First-principles data

| formula | functional | remark | result |
|---|---|---|---|
| Pnma Ba3GeO(010) on Imm2 SrSi6N8(010) | r²SCAN+rVV10 with HSE06 band edges | - | barrier height for holes going from Ba3GeO to SrSi6N8 2.34 eV; barrier height for electrons going from SrSi6N8 to Ba3GeO -1.52 eV |
| ThCu2P2 (0001) (P-3m1) on a ZrO2 (100) (P4_2/nmc) substrate | r²SCAN+rVV10 with HSE06 band edges | - | barrier height for holes going from ThCu2P2 to ZrO2 3.09 eV; barrier height for electrons going from ZrO2 to ThCu2P2 -2.25 eV |
| P42/nmc ZrO2(001) on P4/nmm LaCuOS(001) | r²SCAN+rVV10 with HSE06 band edges | - | barrier height for holes going from ZrO2 to LaCuOS -4.36 eV; barrier height for electrons going from LaCuOS to ZrO2 -1.53 eV |
| F-43m GaN(110) on P213 RuSi(110) | r²SCAN+rVV10 with HSE06 band edges | - | barrier height for holes going from GaN to RuSi -2.47 eV; barrier height for electrons going from RuSi to GaN -0.16 eV |
| Ca3PN (100) (Pm-3m) on a Rb2HgO2 (001) (I4/mmm) substrate | r²SCAN+rVV10 with HSE06 band edges | - | barrier height for holes going from Ca3PN to Rb2HgO2 3.28 eV; barrier height for electrons going from Rb2HgO2 to Ca3PN 1.51 eV |
| Ba2ZnAs2 (010) (Ibam) on a HgCdTe2 (100) (P-4m2) [zincblende (110)] substrate | r²SCAN+rVV10 with HSE06 band edges | - | barrier height for holes going from Ba2ZnAs2 to HgCdTe2 0.67 eV; barrier height for electrons going from HgCdTe2 to Ba2ZnAs2 1.35 eV |
| Lu2O3 (110) (Ia-3) on a Dy2O3 (110) (Ia-3) substrate | r²SCAN+rVV10 with HSE06 band edges | 4f levels left out | barrier height for holes going from Lu2O3 to Dy2O3 0.07 eV; barrier height for electrons going from Dy2O3 to Lu2O3 0.30 eV |
| CsO (011) (Immm) on a CaMg2Sb2 (0001) (P-3m1) substrate | r²SCAN+rVV10 with HSE06 band edges | - | barrier height for holes going from CsO to CaMg2Sb2 -0.73 eV; barrier height for electrons going from CaMg2Sb2 to CsO 1.32 eV |
| HfO2 (11-1) (P2_1/c) on an Y2SiO5 (10-1) (C2/c) substrate | r²SCAN+rVV10 with HSE06 band edges | - | barrier height for holes going from HfO2 to Y2SiO5 0.46 eV; barrier height for electrons going from Y2SiO5 to HfO2 -0.43 eV |
| Cu3NbS4 (110) (P-43m) on a LaFeO3 (100) (Pnma) substrate | r²SCAN+rVV10 with HSE06 band edges | - | barrier height for holes going from Cu3NbS4 to LaFeO3 1.35 eV; barrier height for electrons going from LaFeO3 to Cu3NbS4 0.27 eV |
| Fm-3m RbBr(110) on Cc Cu2SiSe3(010) | r²SCAN+rVV10 with HSE06 band edges | - | barrier height for holes going from RbBr to Cu2SiSe3 -1.87 eV; barrier height for electrons going from Cu2SiSe3 to RbBr 2.08 eV |
| F-43m AlSb(110) on I-42d CuAlTe2(110) | r²SCAN+rVV10 with HSE06 band edges | - | barrier height for holes going from AlSb to CuAlTe2 0.37 eV; barrier height for electrons going from CuAlTe2 to AlSb -0.18 eV |